{"compound": "GdNaO8Se2", "space_group": "P-1, triclinic", "method": "r²SCAN", "onset of opposite-spin states below the top of the valence band [eV]": 0.01, "opposite-spin CBM relative to the overall CBM [eV]": 0.04}
{"compound": "Ta2NiRh", "space_group": "I4/mmm", "method": "r²SCAN", "mean Bader effective charge Q_B of Ta [e]": 0.93, "mean Bader effective charge Q_B of Ni [e]": -0.65, "mean Bader effective charge Q_B of Rh [e]": -1.21}
{"compound": "Y2CuGa2", "space_group": "C2/m", "method": "r²SCAN", "unscreened free-carrier plasma energy ħω_p [eV]": 2.86, "minimum Drude plasma frequency over polarization directions [eV]": 2.13, "energy of the lowest plasmon mode [eV]": 13.60, "plasmonic figure of merit −ε′/ε″ at 633 nm": 0.36, "solar energy absorption of an opaque layer [%]": 46, "visible light transmission (VLT) through a 10 nm film [%]": 39}
{"compound": "Cs3CrH6", "space_group": "Fm-3m", "method": "r²SCAN", "enthalpy of formation [eV/atom]": -0.28}
{"compound": "Mo3NZn3", "space_group": "Fd-3m, cubic", "method": "r²SCAN", "unscreened free-carrier plasma energy ħω_p [eV]": 2.42, "energy of the lowest plasmon mode [eV]": 17.28, "solar energy absorption of an opaque layer [%]": 44, "visible light transmission (VLT) through a 10 nm film [%]": 14, "mean imaginary part of the interband dielectric function from 800 to 2500 nm": 27}
{"compound": "Co7Mg4Sb6", "space_group": "Im-3m, cubic", "method": "r²SCAN", "main component V_zz of the EFG tensor at Mg [×10²¹ V/m²]": 2.32, "electric field gradient asymmetry η at the magnesium nucleus": 0.02, "magnitude of the Mg quadrupole coupling constant [MHz]": 11.2, "frequency of the uppermost Mg NQR line [MHz]": 3.35, "main component V_zz of the EFG tensor at Sb [×10²¹ V/m²]": 2.52, "electric field gradient asymmetry η at the antimony nucleus": 0.20}
{"compound": "BaCr2O7", "space_group": "C2/c", "method": "r²SCAN", "band-gap shift per unit pressure [meV/GPa]": 16.9, "calculated band gap volume deformation potential [eV]": -0.47, "calculated volume deformation potential of the minimum direct band gap [eV]": -0.49, "modulus of hydrostatic compression [GPa]": 27.6}
{"compound": "C14H14IN3O3S", "space_group": "P-1, triclinic", "method": "r2SCAN+rVV10", "2p-projected electron count per C site in the occupied bands": 2.8, "normalized first moment of the occupied C 2p projected density of states about the VBM [eV]": -5.33, "1s-projected electron count per H site in the occupied bands": 0.7, "normalized first moment of the occupied H 1s projected density of states about the VBM [eV]": -5.87, "2p-projected electron count per O site in the occupied bands": 4.7, "normalized first moment of the occupied O 2p projected density of states about the VBM [eV]": -3.83}